At the HSE06 level, a C-for-O substitution (CO) in wurtzite ZnO [P6_3mc] (ground-state structure at each charge state q) (remark: it may have changed its form; not checked against measurements) shows a Fermi level above E_V at which the stable charge state changes between 0 and -1, with -2% biaxial strain in the (001) plane of 2.257 eV.